{"formula": "A15 AuV3", "case": "+2% [110] uniaxial strain", "measured": "unstrained AuV3 (A15, Pm-3n): band gap = 0 eV (a metal, no gap)", "xc": "HSE", "calculated electronic band gap [eV]": 0.0}
{"formula": "tetragonal ordered Mo0.5W0.5Ir2Ga", "sg": "P4/mmm", "xc": "GGA-PBEsol", "calculated electronic band gap [eV]": 0.0}
{"formula": "tetragonal ordered Mg0.5Zn0.5S0.25Se0.75", "sg": "P-42_1m", "xc": "WC", "calculated electronic band gap [eV]": 1.8}
{"formula": "rhombohedral AlHfMo3Nb3", "sg": "R3", "xc": "HSE", "calculated electronic band gap [eV]": 0.0}
{"formula": "MgCu2SiSSe3", "sg": "P1", "case": "P1 order with 50% unlike pairs", "xc": "HSE", "calculated electronic band gap [eV]": 2.0}
{"formula": "rutile titania", "sg": "P4_2/mnm", "measured": "band gap = 3.05 eV (rutile, crystalline)", "xc": "AM05", "calculated electronic band gap [eV]": 1.8}
{"formula": "orthorhombic Al2Cu4NiTi", "sg": "Pmmm", "case": "biaxial ε∥ = -2%, (010) plane", "xc": "HSEsol", "calculated electronic band gap [eV]": 0.0}
{"formula": "trigonal S5Sn3Te", "sg": "P31m", "xc": "HSE03", "calculated electronic band gap [eV]": 1.5}
{"formula": "tetragonal CoNi2Ti", "sg": "P4/mmm", "case": "biaxial ε∥ = -1%, (001) plane", "xc": "PBEsol+DMFT", "calculated electronic band gap [eV]": 0.0}
{"formula": "rhombohedral BInN2", "sg": "R3m", "xc": "GW (G0W0 from PBEsol)", "calculated electronic band gap [eV]": 1.7}
{"formula": "Ca4Bi4O8IBr3", "sg": "Cm", "case": "-1.5% biaxial strain in the (010) plane", "xc": "SCAN0", "calculated electronic band gap [eV]": 5.0}
{"formula": "orthorhombic AgAu3In3Sb2", "sg": "C222_1", "xc": "HSE", "calculated electronic band gap [eV]": 0.0}